Calculated properties

1. AlH₂(hfac)* → AlH₂* + hfac* on the Ru(0001) surface, hfac: hexafluoroacetylacetonate: rev-vdW-DF2 (remark: this method puts whole depositions too far uphill) reaction energy (each species adsorbed separately) 0.90 eV